Calculated properties

A substitutional Be atom (Be(C)) in diamond (carbon) (charge 0, spin 1, about Cs symmetry, nucleus: C with 3 C at 1.49 to 1.52 Å and 1 Be at 1.64 Å, 2.74 Å from the atom with the most spin) was studied in HSE06, where its isotropic ¹³C hyperfine coupling a equals 18.6 MHz, its axial ¹³C hyperfine coupling b (A∥ = a + 2b) equals 9.76 MHz, its net spin on the atom (in its Voronoi cell) equals 0.154 electrons, its net s spin on the atom (in its PAW sphere) equals 0.008 electrons and its net p spin on the atom (in its PAW sphere) equals 0.106 electrons.

a 2-atom aluminum nucleus on the surface of monolayer WSe2 (lowest total energy among the structures sampled, no cluster-surface reaction) was studied in HSE06+D3(BJ)//r2SCAN+rVV10 (remark: the same calculation in r2SCAN+rVV10 missed its lab check), where its binding energy per atom against free atoms (positive if bound) equals 1.58 eV.

NH2 on the DMBD-covered Ru(10-15) surface (1.2 DMBD nm⁻²) (1.69 nm² cell, dmbd: 2,3-dimethylbutadiene) was studied in rev-vdW-DF2, where its net Bader charge on the adsorbate equals -0.36 e, its work function change on adsorption equals -0.15 eV and its highest harmonic wavenumber of the adsorbate equals 3449 cm-1.

The Zr-Zr pair (Zr(Al)–Zr(Al)) in corundum (aluminium oxide) (charge -1, spin 1/2, about Ci symmetry, nucleus: Al with 6 O at 1.85 to 2.00 Å, 3.55 Å from the atom with the most spin, mean of 2 alike) was studied in HSE06 (remark: the isotropic part lacks core polarization), where its principal ²⁷Al hyperfine value (smallest in size) equals 6.56 MHz, its principal ²⁷Al hyperfine value (middle in size) equals 6.57 MHz and its principal ²⁷Al hyperfine value (largest in size) equals 8.15 MHz.

The band of the Si-O stretch of OH bonded to Si (mixed with the bend of OH bonded to Si; the lower in wavenumber of 2 such; one mode per cell) at the reacting site after the step Hf-O-H* + SiH3(NiPr2) → Hf-O-SiH3* + HNiPr2 (earlier: HfCl4 binds at O-H and loses Cl as HCl, then H2O replaces the grafted group's Cl with OH, releasing HCl (three times)) on alpha-cristobalite SiO2 (101) surface carrying 4.9 × 10¹⁴ single silanols/cm² (simulation cell of 1.6 nm²) was studied in r2SCAN+rVV10 (remark: not checked against measurements; the product may have lower forms), where its infrared intensity (per cell, field normal to the surface) equals 27 km/mol.

An O atom (bonded to 1 In, 1 Ga and 2 Zn; 3.83 Å from the defect) at an O vacancy (charge 0; the missing O was bonded to 2 Ga and 2 Zn; nearest metals Ga at 1.5 Å, Ga at 1.6 Å, Zn at 2.5 Å, Zn at 2.8 Å and Zn at 3.3 Å) in a-In–Ga–Zn–O with cation ratio In:Ga:Zn = 1:1:4 was studied in r2SCAN (remark: not checked against measurements; a learned potential made the glass; includes a lasting rearrangement of the glass; with the core hole its sign may differ), where its initial-state O 1s binding-energy shift (relative to its element's mean in the defect-free film) equals 0.26 eV and its initial-state O 1s binding-energy shift (relative to the same atom without the defect) equals -0.17 eV.

Within PBEsol ΔSCF on r2SCAN+rVV10 geometries, a surface Zn atom (bonded to 3 O and F; 1.2 Å below the adsorbate-free surface's top heavy atom; one of 4 alike) beside reacted acetic acid (split into C2H3O2 (on Zn) and H (on F)) on fluorinated wurtzite ZnO(0001), with 5.6 bridging F per nm² (surface coverage 0.92 nm⁻²) (remark: its lab check passed, but had no case like this; the slab has an unscreened polarization field; the slab's own field lowers the top's lines by roughly 0.2 eV against the substrate's; other products may be lower) is found to have a core-level Zn 2p3/2 binding-energy shift (relative to the substrate's own line) of 0.40 eV.

the product complex of the gas-phase protolysis Nb((CH3)3CN)(N(CH3)2)3 + (CH3)3CNH2 → Nb((CH3)3CNH)((CH3)3CN)(N(CH3)2)2 + HN(CH3)2 (spin multiplicity 1) was studied in PW6B95-D3(BJ)//ωB97X-D3(BJ) (remark: not checked against measurements), where its enthalpy at 298 K relative to the separated reactants equals -29.9 kJ/mol.

Within r2SCAN with half a core hole, an O atom (neighbours In at 2.07 Å (which has 5 O), In at 2.14 Å (5 O), In at 2.16 Å (6 O)) in In2O3 in the amorphous state (defect-free, melt-quenched sample 7, broadened by 1 eV, energy scale aligned to the experimental peak of ZnO) (remark: not checked against measurements; a learned potential made the glass) is found to have a peak cross-section of the O K-edge absorption (1st of 2 peaks) of 1.22 Mb and a peak cross-section of the O K-edge absorption (2nd of 2 peaks) of 0.54 Mb.

Within r2SCAN, an O atom (bonded to 3 In and 1 Ga; 3.28 Å from the defect) at an O vacancy (charge 0; the missing O was bonded to 3 In; nearest metals In at 1.7 Å, In at 2.0 Å, In at 2.2 Å, In at 3.2 Å and In at 3.3 Å) in non-crystalline In-Ga oxide of metal composition In:Ga = 2:1 (remark: not checked against measurements; a learned potential made the glass; with the core hole its sign may differ) is found to have an initial-state O 1s binding-energy shift (relative to its element's mean in the defect-free film) of 0.28 eV and an initial-state O 1s binding-energy shift (relative to the same atom without the defect) of 0.10 eV.

the aqueous cleavage of the Si-O bond of Si(OH)F2-OSiH3 (a cluster model of SiO2) by H3PO4 (1 further explicit water, etchant at 1 mol/L, associative path) was studied in ωB97M-V/SMD//B3LYP-D4 (remark: this method missed its lab check), where its Gibbs energy of the reactant complex relative to the separated reactants (25 °C) equals 19.0 kJ/mol, its Gibbs energy of the first intermediate relative to the separated reactants (adduct, 25 °C) equals 28.4 kJ/mol, its Gibbs energy of the second intermediate relative to the separated reactants (adduct, 25 °C) equals 51.3 kJ/mol, its Gibbs energy of the third transition state relative to the separated reactants (Si-O breaks, 25 °C) equals 52.7 kJ/mol and its Gibbs energy of the product complex relative to the separated reactants (25 °C) equals 33.8 kJ/mol.

Within transition-state theory on r2SCAN+rVV10, the reaction Ga-O + NH3 → Ga-NH2 + H-O of one molecule with one Ga-O bond in amorphous InGaZnO4 (at one 1.84 Å bond picked as typical, with the attacked Ga bonded to 4 O, and the leaving O to 2 Ga and 1 Zn at angles of 111° and 113° to the bond) (remark: not checked against measurements; a learned potential made the glass; other bonds change too; includes the molecule's move from another atom, where it may react more easily; the attacked bond doesn't fully break; no tunnelling or back reaction) is found to have a log10 of the prefactor in s⁻¹ (including the zero-point term, 25 °C) of 14.8, a log10 of the prefactor in s⁻¹ (including the zero-point term, 400 °C) of 13.9 and a log10 of the prefactor in s⁻¹ (including the zero-point term, 900 °C) of 13.7.

Within G0W0@ωB97X-D3(BJ)//ωB97X-D3(BJ), gaseous IrCp(CNMe) (name: (cyclopentadienyl)(methyl isocyanide)iridium) (remark: not checked against measurements; a ground state's spin is unsure) is found to have a binding energy of occupied level 19 (counted from the highest, with levels of like energy grouped) of 18.3 eV, a binding energy of occupied level 20 (counted from the highest, with levels of like energy grouped) of 22.4 eV, a binding energy of occupied level 21 (counted from the highest, with levels of like energy grouped) of 24.6 eV, a binding energy of occupied level 22 (counted from the highest, with levels of like energy grouped) of 26.9 eV and a binding energy of occupied level 23 (counted from the highest, with levels of like energy grouped) of 29.3 eV.

freestanding monolayer h-BN with Nb substituted at the N site was studied in r2SCAN+rVV10 (remark: the same atoms are lower as another defect; depends on the cell's size; not checked against measurements), where its formation energy when neutral (from bcc Nb and N2 gas) equals 10.89 eV.

substitutional Sb on the Ti site 4.5 Å below the Si-terminated C49-TiSi2(021) surface (axes a < c < b) was studied in RPBE on rescaled rev-vdW-DF2 geometries (remark: the same calculation in rev-vdW-DF2 missed its lab check on pure metals; the real surface would probably be partly covered by its own adatoms; metastable, as a structure with a displaced host atom lies over 1 eV lower), where its substitution energy (Sb taken from gaseous SbH3 minus 3/2 H2, Ti returned to solid Ti) equals 4.43 eV.

Within r2SCAN, an O atom (bonded to 1 In and 2 Ga; 2.91 Å from the defect) at an O vacancy holding one H (charge -1; as H on metal; the missing O was bonded to 1 In and 3 Ga; nearest metals Ga at 1.7 Å, Ga at 1.9 Å, Ga at 2.2 Å, In at 2.5 Å and Ga at 3.4 Å) in amorphous In-Ga oxide (In:Ga = 1:2) (remark: not checked against measurements; a learned potential made the glass; it may ionize in a larger cell; metals trap two of the electrons, and in HSE06 such forms are almost never as stable as charge +1; without the cell's charged background, about 0.2 eV higher per unit of positive charge; with the core hole its sign may differ) is found to have an initial-state O 1s binding-energy shift (relative to its element's mean in the defect-free film) of 0.14 eV and an initial-state O 1s binding-energy shift (relative to the same atom without the defect) of 0.31 eV.